a-InGaZnO (In:Ga:Zn = 4:2:3), In atom (neighbours O at 2.09, 2.10, 2.11, 2.23 and 2.38 Å; nearest metal In at 3.33 Å; 7.32 Å from the defect) at an O vacancy holding one H (charge 0; as H on metal; the missing O was bonded to 3 In; nearest metals In at 2.1 Å, In at 2.2 Å, In at 2.3 Å, Ga at 3.0 Å and Zn at 3.4 Å) / LAK on r²SCAN geometries (remark: not checked against measurements; a learned potential made the glass; it may ionize in a larger cell; the isotropic part lacks core polarization; this form is never the stable one in HSE06) / ¹¹⁵In hyperfine tensor average (A_xx + A_yy + A_zz)/3 73.0 MHz / weakest principal hyperfine coupling to the indium-115 nucleus 73.0 MHz / intermediate-magnitude principal value of the ¹¹⁵In hyperfine tensor 73.0 MHz / principal ¹¹⁵In hyperfine coupling constant of greatest magnitude 74.0 MHz